DFT results

Ru(0001) (clean surface), reaction nPrCOOH → C4H7O2* + H* (by O-H scission; nPrCOOH = butanoic acid), 10 Pa gas pressure, 1.01 nm² cell
functional: transition-state theory on r2SCAN+rVV10
remark: this method missed its lab check on sticking probabilities; with estimated vibrations
Arrhenius activation energy for reaction from the adsorbed state (250 °C): 0.20 eV
lg(A/s⁻¹) for the forward reaction of the adsorbed reactant, T = 250 °C: 13.0
log10(k/s⁻¹) from the adsorbed state at 250 °C: 11.1
log10 of the reverse rate constant in s⁻¹ at 250 °C: -0.2
base-10 logarithm of the reactive sticking coefficient, 250 °C: 0.0

amorphous Si3N4 with 4.3 NH2 and 4.3 NH per nm², reaction [C2HN3]H* + RuO4 → [C2HN3]ORuO2(OH)* at a full inhibitor layer of 1,2,4-triazole (bound by triazole + NH2* → C2H2N3* + NH3; 3.4 per nm²), less one molecule per cell,, 1.16 nm² cell, gas at 10 Pa
functional: transition-state theory on rev-vdW-DF2//r2SCAN+rVV10
remark: not checked against measurements; its edge-sharing tetrahedra may be unusually reactive; one patch of a glass that a learned potential made; the slab has a lower form; with estimated vibrations
Arrhenius activation energy for reaction from the adsorbed state (250 °C): 1.04 eV
log10(k/s⁻¹) from the adsorbed state at 250 °C: 1.9
log10 of the reverse rate constant in s⁻¹ at 250 °C: -4.6
base-10 logarithm of the reactive sticking coefficient, 250 °C: -9.6

amorphous WO₃ slab with a surface OH density of 4.1 per nm², modeling the native oxide on tungsten, reaction OH* + BuSH → SBu* + H2O (BuSH = butanethiol), 10 Pa gas pressure, 1.46 nm² cell
functional: transition-state theory on HSE06-D3(BJ)//r2SCAN+rVV10
remark: r2SCAN+rVV10 missed its lab check on sticking probabilities; an upper limit; from a constrained structure, not a true saddle; one patch of a glass that a learned potential made; with estimated vibrations
Arrhenius activation energy for reaction from the adsorbed state (250 °C): 1.57 eV
log10(k/s⁻¹) from the adsorbed state at 250 °C: -2.2
base-10 logarithm of the reactive sticking coefficient, 250 °C: -10.8

amorphous SiO2 with 4.1 OH per nm², reaction O-H* + GaCl3 → O-GaCl2* + HCl, 1.45 nm² cell, gas at 10 Pa
functional: transition-state theory on rev-vdW-DF2//r2SCAN+rVV10
remark: this method missed its lab check on sticking probabilities; one patch of a glass that a learned potential made; the adsorbed and transition states count from slightly different forms of the surface; the reference surface relaxed to a lower form; the slab has a lower form
Arrhenius activation energy for reaction from the adsorbed state (250 °C): 0.67 eV
log10(k/s⁻¹) from the adsorbed state at 250 °C: 5.4

Cu(111) (clean surface), reaction Ru(EtCp)2 → C14H17Ru* + H* (by C-H scission; Ru(EtCp)2 = bis(ethylcyclopentadienyl)ruthenium) at a full inhibitor layer of iodoethane (bound by EtI → C2H5* + I*; 2.7 per nm²), 10 Pa gas pressure, 1.48 nm² cell
functional: transition-state theory on rev-vdW-DF2//r2SCAN+rVV10
remark: not checked against measurements; with estimated vibrations
Arrhenius activation energy for reaction from the adsorbed state (250 °C): 1.70 eV
log10(k/s⁻¹) from the adsorbed state at 250 °C: -2.5
log10 of the reverse rate constant in s⁻¹ at 250 °C: 10.5
base-10 logarithm of the reactive sticking coefficient, 250 °C: -15.6

Si(100)-2×1:Cl, with a single Cl on every dimer atom, reaction BCl3 → BCl2* + Cl* (opening one of the surface's Si-Si bonds), 10 Pa gas pressure, 1.18 nm² cell
functional: transition-state theory on optB88-vdW//r2SCAN+rVV10
remark: r2SCAN+rVV10 missed its lab check on sticking probabilities
Arrhenius activation energy for reaction from the adsorbed state (250 °C): 2.75 eV
log10(k/s⁻¹) from the adsorbed state at 250 °C: -15.8
log10 of the reverse rate constant in s⁻¹ at 250 °C: 2.9
lg(r_f / s⁻¹) per site, reverse reaction excluded, T = 250 °C: -24.6

Cu2O(100) with 5.6 bridging OH per nm² (a model of copper's native oxide), reaction [C4H9O3P]H* + Hf(NMe2)4 → [C4H9O3P]Hf(NMe2)3* + HNMe2 (Hf(NMe2)4 = tetrakis(dimethylamido)hafnium) at a full inhibitor layer of butylphosphonic acid (bound by BuPO3H2 + OH* → PC4H10O3* + H2O; 5.6 per nm²), 1.43 nm² cell, gas at 10 Pa
functional: transition-state theory on rev-vdW-DF2//r2SCAN+rVV10
remark: not checked against measurements; from a constrained structure, not a true saddle; with estimated vibrations
Arrhenius activation energy for reaction from the adsorbed state (250 °C): 5.69 eV
log10(k/s⁻¹) from the adsorbed state at 250 °C: -44.9
base-10 logarithm of the reactive sticking coefficient, 250 °C: -60.4

amorphous HfO₂ with 6.7 OH/nm², reaction [C2H3O2]* + Hf(MeCp)2Me(OMe) → Me* + [C2H3O2]Hf(MeCp)2(OMe)* (Hf(MeCp)2Me(OMe) = methoxo(methyl)bis(methylcyclopentadienyl)hafnium) at a full inhibitor layer of acetic acid (bound by AcOH + OH* → C2H3O2* + H2O; 6.7 per nm²), 10 Pa gas pressure, 1.19 nm² cell
functional: transition-state theory on rev-vdW-DF2//r2SCAN+rVV10
remark: not checked against measurements; one patch of a glass that a learned potential made; other bonds change too; with estimated vibrations
Arrhenius activation energy for reaction from the adsorbed state (250 °C): 2.00 eV
log10(k/s⁻¹) from the adsorbed state at 250 °C: -8.4
log10 of the reverse rate constant in s⁻¹ at 250 °C: 10.9
lg(r_f / s⁻¹) per site, reverse reaction excluded, T = 250 °C: -16.7

W(110) (clean surface), reaction AlMe3 → C3H8Al* + H* (by C-H scission; AlMe3 = trimethylaluminium) at a full inhibitor layer of (dimethylamino)trimethylsilane (bound by SiMe3(NMe2) → SiC5H14N* + ½ H2; 2.0 per nm²), 10 Pa gas pressure, 1.48 nm² cell
functional: transition-state theory on r2SCAN+rVV10
remark: not checked against measurements; from a constrained structure, not a true saddle; other bonds change too; the top may be a constrained point on the way into the layer; with estimated vibrations
Arrhenius activation energy for reaction from the adsorbed state (250 °C): 0.33 eV
lg(A/s⁻¹) for the forward reaction of the adsorbed reactant, T = 250 °C: 12.1
log10(k/s⁻¹) from the adsorbed state at 250 °C: 8.9
log10 of the reverse rate constant in s⁻¹ at 250 °C: -8.3
base-10 logarithm of the reactive sticking coefficient, 250 °C: -3.0

amorphous Al₂O₃ with 7.2 OH/nm², reaction O-H* + EtI → O-C2H5* + HI (EtI = iodoethane), 10 Pa gas pressure, 1.11 nm² cell
functional: transition-state theory on HSE06-D3(BJ)//r2SCAN+rVV10
remark: r2SCAN+rVV10 missed its lab check on sticking probabilities; one patch of a glass that a learned potential made; other bonds change too; the slab has a lower form
Arrhenius activation energy for reaction from the adsorbed state (250 °C): 0.81 eV
log10(k/s⁻¹) from the adsorbed state at 250 °C: 4.2
log10 of the reverse rate constant in s⁻¹ at 250 °C: 11.2
base-10 logarithm of the reactive sticking coefficient, 250 °C: -5.9

amorphous InGaZnO₄ with 6.9 OH/nm², reaction Ru(tmm)(CO)3 → Ru(tmm)(CO)2* + CO (Ru(tmm)(CO)3 = tricarbonyl(trimethylenemethane)ruthenium) at a full inhibitor layer of (dimethylamino)trimethylsilane (bound by SiMe3(NMe2) + H* → SiC3H9* + C2H7N; 3.4 per nm²), less one molecule per cell,, 10 Pa gas pressure, 1.16 nm² cell
functional: transition-state theory on optB88-vdW//r2SCAN+rVV10
remark: not checked against measurements; from a constrained structure, not a true saddle; one patch of a glass that a learned potential made; the slab has a lower form; with estimated vibrations
Arrhenius activation energy for reaction from the adsorbed state (250 °C): 2.39 eV
log10(k/s⁻¹) from the adsorbed state at 250 °C: -9.9
log10 of the reverse rate constant in s⁻¹ at 250 °C: 10.7
base-10 logarithm of the reactive sticking coefficient, 250 °C: -21.2

clean TiN(100) surface, reaction [C2F3O2]* + Ru(EtCp)2 → EtCp* + [C2F3O2]Ru(EtCp)* (Ru(EtCp)2 = bis(ethylcyclopentadienyl)ruthenium) at a full inhibitor layer of CF3COOH (bound by CF3COOH → C2O2F3* + ½ H2; 5.6 per nm²), less one molecule per cell,, 10 Pa gas pressure, 1.78 nm² cell
functional: transition-state theory on rev-vdW-DF2//r2SCAN+rVV10
remark: not checked against measurements; a lower path may exist; from a constrained structure, not a true saddle; with estimated vibrations
Arrhenius activation energy for reaction from the adsorbed state (250 °C): 5.42 eV
log10(k/s⁻¹) from the adsorbed state at 250 °C: -38.8
base-10 logarithm of the reactive sticking coefficient, 250 °C: -52.5

amorphous TiO₂ with 4.1 OH/nm², reaction MoCl5 → MoCl4* + Cl* at a full inhibitor layer of trimethoxy(propyl)silane (bound by Si(nPr)(OMe)3 + H* → SiC5H13O2* + CH4O; 2.0 per nm²), 10 Pa gas pressure, 1.46 nm² cell
functional: transition-state theory on rev-vdW-DF2//r2SCAN+rVV10
remark: not checked against measurements; from a constrained structure, not a true saddle; one patch of a glass that a learned potential made; the true top may be higher; with estimated vibrations
Arrhenius activation energy for reaction from the adsorbed state (400 °C): 0.03 eV
log10(k/s⁻¹) from the adsorbed state at 400 °C: 11.0
log10 of the reverse rate constant in s⁻¹ at 400 °C: 8.2
lg(r_f / s⁻¹) per site, reverse reaction excluded, T = 400 °C: 2.5

amorphous Ta₂O₅ with 4.7 OH/nm², reaction [C6H5N]H* + HfCl4 → [C6H5N]HfCl3* + HCl at a full inhibitor layer of aniline (bound by aniline + OH* → C6H6N* + H2O; 3.9 per nm²), 10 Pa gas pressure, 1.27 nm² cell
functional: transition-state theory on ωB97M-V//r2SCAN+rVV10
remark: not checked against measurements; one patch of a glass that a learned potential made; the slab has a lower form; with estimated vibrations
Arrhenius activation energy for reaction from the adsorbed state (250 °C): 1.86 eV
log10(k/s⁻¹) from the adsorbed state at 250 °C: -4.8
log10 of the reverse rate constant in s⁻¹ at 250 °C: 10.6
base-10 logarithm of the reactive sticking coefficient, 250 °C: -15.8

bare Mo(110), reaction Mo(PhEt)2 → C16H19Mo* + H* (by C-H scission; Mo(PhEt)2 = bis(ethylbenzene)molybdenum) at a full inhibitor layer of bis(dimethylamino)dimethylsilane (bound by SiMe2(NMe2)2 → SiC6H17N2* + ½ H2; 2.0 per nm²), less one molecule per cell,, 1.54 nm² cell, gas at 10 Pa
functional: transition-state theory on rev-vdW-DF2//r2SCAN+rVV10
remark: not checked against measurements; a spectator ligand has slipped on or left its metal; with estimated vibrations
Arrhenius activation energy for reaction from the adsorbed state (250 °C): 0.07 eV
log10(k/s⁻¹) from the adsorbed state at 250 °C: 12.4
log10 of the reverse rate constant in s⁻¹ at 250 °C: 9.4